Computed values

We ran DFT-LDA on BiNiPd (P-62m) and found that its average volume per atom is 17 Å^3/atom. When Hf3Rh6Zn2Ga (Immm) is calculated with HSE06 hybrid DFT, the average volume per atom is 15 Å^3/atom. When AuY3Zn2 (P-3m1) is calculated with r2SCAN+SOC, the average volume per atom is 23 Å^3/atom. When C4Si3Ti (P-4m2) is calculated with DFT (PBEsol), the average volume per atom is 11 Å^3/atom. When GeNbSiTi (Pmm2) is calculated with PET-MAD-S 1.6 (machine-learned potential) (remark: doubtful: it relaxed to a cell whose proportions differ from the given one's by over 8%), the average volume per atom is 16 Å^3/atom. When ordered Ba0.5Sr0.5Te (P4/mmm) (uniaxial strain ε = -2% along [001]) is calculated with r2SCAN meta-GGA, the average volume per atom is 40 Å^3/atom. When Zn3CdSSe2Te (P1) (+0.8% uniaxial strain along [001]) is calculated with DFT (PBEsol), the average volume per atom is 24 Å^3/atom. When CsF6KPb (P3m1) (biaxial ε∥ = -1%, (0001) plane) is calculated with DFT (PBEsol), the average volume per atom is 18 Å^3/atom. We ran DFT (PBEsol) on Ir2YZn (R3m) and found that its average volume per atom is 19 Å^3/atom. When GaNbO6Sr2 (I4/m) is calculated with HSE06 hybrid DFT, the average volume per atom is 12 Å^3/atom. We ran HSE06 hybrid DFT on Hg2PdY3 (P-3m1) and found that its average volume per atom is 24 Å^3/atom. We ran DFT (PBEsol) on Ge3SSe2 (C2/c) and found that its average volume per atom is 21 Å^3/atom.